DFT results

scalar-relativistic r2SCAN predicts that a single gas-phase pair of neutral Fe and Br atoms (for the lowest-energy unrestricted determinant found) has a total spin squared ⟨S²⟩ at an interatomic distance of 0.25 Å of 0.75, a total spin squared ⟨S²⟩ at an interatomic distance of 0.3 Å of 0.75, a total spin squared ⟨S²⟩ at an interatomic distance of 0.35 Å of 3.75, a total spin squared ⟨S²⟩ at an interatomic distance of 0.4 Å of 3.75, a total spin squared ⟨S²⟩ at an interatomic distance of 0.45 Å of 3.76 and a total spin squared ⟨S²⟩ at an interatomic distance of 0.5 Å of 3.76.
scalar-relativistic r2SCAN gives an isolated pair of neutral Li and Ru atoms (lowest electronic state found, spin-unrestricted) a total spin squared ⟨S²⟩ at an interatomic distance of 0.35 Å of 0.75, a total spin squared ⟨S²⟩ at an interatomic distance of 0.4 Å of 0.75, a total spin squared ⟨S²⟩ at an interatomic distance of 0.45 Å of 0.75, a total spin squared ⟨S²⟩ at an interatomic distance of 0.5 Å of 0.75, a total spin squared ⟨S²⟩ at an interatomic distance of 0.6 Å of 0.75 and a total spin squared ⟨S²⟩ at an interatomic distance of 0.7 Å of 0.75.
scalar-relativistic r2SCAN gives a single gas-phase pair of neutral In and Tl atoms (for the lowest-energy unrestricted determinant found) a total spin squared ⟨S²⟩ at an interatomic distance of 1.5 Å of 2.01, a total spin squared ⟨S²⟩ at an interatomic distance of 1.6 Å of 2.01, a total spin squared ⟨S²⟩ at an interatomic distance of 1.8 Å of 2.01, a total spin squared ⟨S²⟩ at an interatomic distance of 2 Å of 2.01, a total spin squared ⟨S²⟩ at an interatomic distance of 2.2 Å of 2.01 and a total spin squared ⟨S²⟩ at an interatomic distance of 2.4 Å of 2.01.
scalar-relativistic r2SCAN predicts that a single gas-phase pair of neutral Sr and Pd atoms (for the lowest-energy unrestricted determinant found) has a total spin squared ⟨S²⟩ at an interatomic distance of 0.7 Å of 2.01, a total spin squared ⟨S²⟩ at an interatomic distance of 0.8 Å of 0.00, a total spin squared ⟨S²⟩ at an interatomic distance of 0.9 Å of 0.00, a total spin squared ⟨S²⟩ at an interatomic distance of 1 Å of 0.00, a total spin squared ⟨S²⟩ at an interatomic distance of 1.1 Å of 0.00 and a total spin squared ⟨S²⟩ at an interatomic distance of 1.2 Å of 0.00.
scalar-relativistic r2SCAN gives a single gas-phase pair of neutral Be and Ni atoms (for the lowest-energy unrestricted determinant found) a total spin squared ⟨S²⟩ at an interatomic distance of 0.8 Å of 0.00, a total spin squared ⟨S²⟩ at an interatomic distance of 0.9 Å of 0.00, a total spin squared ⟨S²⟩ at an interatomic distance of 1 Å of 0.00, a total spin squared ⟨S²⟩ at an interatomic distance of 1.1 Å of 0.00, a total spin squared ⟨S²⟩ at an interatomic distance of 1.2 Å of 0.00 and a total spin squared ⟨S²⟩ at an interatomic distance of 1.3 Å of 0.00.
scalar-relativistic r2SCAN gives a single gas-phase pair of neutral N and Tl atoms (for the lowest-energy unrestricted determinant found) a total spin squared ⟨S²⟩ at an interatomic distance of 1.8 Å of 2.02 and a total spin squared ⟨S²⟩ at an interatomic distance of 2 Å of 2.04.
scalar-relativistic r2SCAN gives a single gas-phase pair of neutral V and Cr atoms (for the lowest-energy unrestricted determinant found) a total spin squared ⟨S²⟩ at an interatomic distance of 0.2 Å of 1.33, a total spin squared ⟨S²⟩ at an interatomic distance of 0.25 Å of 0.76, a total spin squared ⟨S²⟩ at an interatomic distance of 0.3 Å of 0.77, a total spin squared ⟨S²⟩ at an interatomic distance of 0.35 Å of 3.75, a total spin squared ⟨S²⟩ at an interatomic distance of 0.4 Å of 3.75 and a total spin squared ⟨S²⟩ at an interatomic distance of 0.45 Å of 3.75.
scalar-relativistic r2SCAN gives a single gas-phase pair of neutral Sn and Ba atoms (for the lowest-energy unrestricted determinant found) a total spin squared ⟨S²⟩ at an interatomic distance of 0.35 Å of 0.00, a total spin squared ⟨S²⟩ at an interatomic distance of 0.4 Å of 0.00, a total spin squared ⟨S²⟩ at an interatomic distance of 0.45 Å of 0.00, a total spin squared ⟨S²⟩ at an interatomic distance of 0.5 Å of 0.00, a total spin squared ⟨S²⟩ at an interatomic distance of 0.6 Å of 1.00 and a total spin squared ⟨S²⟩ at an interatomic distance of 0.7 Å of 2.01.
scalar-relativistic r2SCAN predicts that a single gas-phase pair of neutral Ti and Hg atoms (for the lowest-energy unrestricted determinant found) has a total spin squared ⟨S²⟩ at an interatomic distance of 2.2 Å of 6.01, a total spin squared ⟨S²⟩ at an interatomic distance of 2.4 Å of 6.01 and a total spin squared ⟨S²⟩ at an interatomic distance of 2.6 Å of 6.01.
scalar-relativistic r2SCAN gives a single gas-phase pair of neutral Sn and I atoms (for the lowest-energy unrestricted determinant found) a total spin squared ⟨S²⟩ at an interatomic distance of 1.4 Å of 0.76, a total spin squared ⟨S²⟩ at an interatomic distance of 1.5 Å of 0.76, a total spin squared ⟨S²⟩ at an interatomic distance of 1.6 Å of 0.76, a total spin squared ⟨S²⟩ at an interatomic distance of 1.8 Å of 0.76, a total spin squared ⟨S²⟩ at an interatomic distance of 2 Å of 0.76 and a total spin squared ⟨S²⟩ at an interatomic distance of 2.2 Å of 0.76.
scalar-relativistic r2SCAN gives an isolated pair of neutral Sr and Pb atoms (lowest electronic state found, spin-unrestricted) a total spin squared ⟨S²⟩ at an interatomic distance of 0.35 Å of 2.01, a total spin squared ⟨S²⟩ at an interatomic distance of 0.4 Å of 6.01, a total spin squared ⟨S²⟩ at an interatomic distance of 0.45 Å of 12.01, a total spin squared ⟨S²⟩ at an interatomic distance of 0.5 Å of 6.99, a total spin squared ⟨S²⟩ at an interatomic distance of 0.6 Å of 6.01 and a total spin squared ⟨S²⟩ at an interatomic distance of 0.7 Å of 0.00.
scalar-relativistic r2SCAN gives a single gas-phase pair of neutral Na and K atoms (for the lowest-energy unrestricted determinant found) a total spin squared ⟨S²⟩ at an interatomic distance of 1.5 Å of 0.00, a total spin squared ⟨S²⟩ at an interatomic distance of 1.6 Å of 0.00, a total spin squared ⟨S²⟩ at an interatomic distance of 1.8 Å of 0.00, a total spin squared ⟨S²⟩ at an interatomic distance of 2 Å of 0.00, a total spin squared ⟨S²⟩ at an interatomic distance of 2.2 Å of 0.00 and a total spin squared ⟨S²⟩ at an interatomic distance of 2.4 Å of 0.00.
scalar-relativistic r2SCAN gives an isolated pair of neutral La and Lu atoms (lowest electronic state found, spin-unrestricted) a total spin squared ⟨S²⟩ at an interatomic distance of 0.9 Å of 2.01, a total spin squared ⟨S²⟩ at an interatomic distance of 1 Å of 2.01, a total spin squared ⟨S²⟩ at an interatomic distance of 1.1 Å of 2.02, a total spin squared ⟨S²⟩ at an interatomic distance of 1.2 Å of 2.02, a total spin squared ⟨S²⟩ at an interatomic distance of 1.3 Å of 6.01 and a total spin squared ⟨S²⟩ at an interatomic distance of 1.4 Å of 6.01.
scalar-relativistic r2SCAN gives a single gas-phase pair of neutral Al and Sc atoms (for the lowest-energy unrestricted determinant found) a total spin squared ⟨S²⟩ at an interatomic distance of 1.6 Å of 0.00, a total spin squared ⟨S²⟩ at an interatomic distance of 1.8 Å of 2.03, a total spin squared ⟨S²⟩ at an interatomic distance of 2 Å of 2.06, a total spin squared ⟨S²⟩ at an interatomic distance of 2.2 Å of 6.00 and a total spin squared ⟨S²⟩ at an interatomic distance of 2.4 Å of 2.59.
scalar-relativistic r2SCAN gives an isolated pair of neutral He and Au atoms (lowest electronic state found, spin-unrestricted) a total spin squared ⟨S²⟩ at an interatomic distance of 0.1 Å of 0.75, a total spin squared ⟨S²⟩ at an interatomic distance of 0.125 Å of 0.75, a total spin squared ⟨S²⟩ at an interatomic distance of 0.15 Å of 0.75, a total spin squared ⟨S²⟩ at an interatomic distance of 0.2 Å of 0.75, a total spin squared ⟨S²⟩ at an interatomic distance of 0.25 Å of 0.75 and a total spin squared ⟨S²⟩ at an interatomic distance of 0.3 Å of 0.75.
scalar-relativistic r2SCAN gives a single gas-phase pair of neutral Ti and Lu atoms (for the lowest-energy unrestricted determinant found) a total spin squared ⟨S²⟩ at an interatomic distance of 0.7 Å of 0.76, a total spin squared ⟨S²⟩ at an interatomic distance of 0.8 Å of 3.75, a total spin squared ⟨S²⟩ at an interatomic distance of 0.9 Å of 0.76, a total spin squared ⟨S²⟩ at an interatomic distance of 1 Å of 0.76, a total spin squared ⟨S²⟩ at an interatomic distance of 1.1 Å of 3.76 and a total spin squared ⟨S²⟩ at an interatomic distance of 1.2 Å of 3.76.